[r2SCAN] triclinic intermetallic Ti₂Ta₂Nb₅ (space group P1̄, no. 2): Ta quadrupolar coupling constant CQ (absolute value) = 405 MHz, highest pure quadrupole resonance frequency of tantalum = 84.8 MHz